Calculated properties

Crystal & Space group & Case & Method & Result \\
\hline
BiSiTe$_3$ & R$\bar{3}$, #148 & evaluated at temperature T = 600 K & r²SCAN+rVV10 & v$_{median}$ of heat carriers along the axis of largest κ 1.2 km/s; median heat-carrier lifetime in the most thermally conductive direction 13 ps \\
Sc$_3$In$_3$ZrSe$_8$ & R$\bar{3}$m, #166 & evaluated at temperature T = 300 K & r²SCAN+rVV10 & v$_{median}$ of heat carriers along the axis of largest κ 1.5 km/s; median heat-carrier lifetime in the most thermally conductive direction 1.9 ps \\
BaY$_2$S$_4$ & Pnma, #62 & evaluated at temperature T = 300 K & r²SCAN+rVV10 & v$_{median}$ of heat carriers along the axis of largest κ 2.0 km/s; median heat-carrier lifetime in the most thermally conductive direction 8.8 ps \\
Ga$_5$As$_3$S$_3$ & Pmm2, #25 & evaluated at temperature T = 600 K & r2SCAN & median group speed of heat-carrying modes in the direction of poorest heat conduction 1.5 km/s; κ-weighted median phonon lifetime for transport along the least conductive direction 30 ps \\
BaGd2S4 & Pnma & at 300 K & r²SCAN+rVV10 & median group speed of heat-carrying modes in the direction of poorest heat conduction 1.5 km/s; κ-weighted median phonon lifetime for transport along the least conductive direction 21 ps \\
AuGaS$_2$ & Cc, #9 & evaluated at temperature T = 600 K & r2SCAN & median group speed of heat-carrying modes in the direction of poorest heat conduction 1.2 km/s; κ-weighted median phonon lifetime for transport along the least conductive direction 19 ps \\
MnFeSi$_2$O$_6$ & C2/c, #15 & evaluated at temperature T = 600 K & r²SCAN+U & v$_{median}$ of heat carriers along the axis of largest κ 2.4 km/s; median heat-carrier lifetime in the most thermally conductive direction 0.90 ps \\
MgB$_2$C$_2$ & Pnnm, #58 & evaluated at temperature T = 600 K & r2SCAN & v$_{median}$ of heat carriers along the axis of largest κ 7.1 km/s; median heat-carrier lifetime in the most thermally conductive direction 1.0 ps \\
Cd$_2$GeP$_4$ & Pnma, #62 & evaluated at temperature T = 300 K & r2SCAN & median group speed of heat-carrying modes in the direction of poorest heat conduction 1.6 km/s; κ-weighted median phonon lifetime for transport along the least conductive direction 69 ps \\
AgSnTeO6 & C2/c & at 300 K & r2SCAN & v$_{median}$ of heat carriers along the axis of largest κ 2.1 km/s; median heat-carrier lifetime in the most thermally conductive direction 14 ps \\
titanium aluminum carbide 312 MAX phase & - & evaluated at temperature T = 600 K & r2SCAN & median group speed of heat-carrying modes in the direction of poorest heat conduction 2.4 km/s; κ-weighted median phonon lifetime for transport along the least conductive direction 6.1 ps \\
GaGeTe & R-3m & at 600 K & r²SCAN+rVV10 & median group speed of heat-carrying modes in the direction of poorest heat conduction 1.0 km/s; κ-weighted median phonon lifetime for transport along the least conductive direction 60 ps \\
Bi$_2$AsS$_2$ & C2/m, #12 & evaluated at temperature T = 600 K & r²SCAN+rVV10 & v$_{median}$ of heat carriers along the axis of largest κ 1.3 km/s; median heat-carrier lifetime in the most thermally conductive direction 5.6 ps \\
Cu3(TeO3)2Br2 & C2/m & at 300 K & r²SCAN+rVV10 & median group speed of heat-carrying modes in the direction of poorest heat conduction 1.3 km/s; κ-weighted median phonon lifetime for transport along the least conductive direction 16 ps \\
CaBe2N2 & I4/mcm & at 300 K & r2SCAN & v$_{median}$ of heat carriers along the axis of largest κ 4.8 km/s; median heat-carrier lifetime in the most thermally conductive direction 2.9 ps \\
GaSCl & Pmn2$_1$, #31 & evaluated at temperature T = 300 K & r²SCAN+rVV10 & median group speed of heat-carrying modes in the direction of poorest heat conduction 1.1 km/s; κ-weighted median phonon lifetime for transport along the least conductive direction 14 ps \\